Mg2HgZn3Se6 (P3m1) was studied in r²SCAN, where its calculated band gap equals 0.9 eV.

La2 O4 Sr1 (Cmcm) was studied in HSE, where its calculated band gap equals 4.1 eV.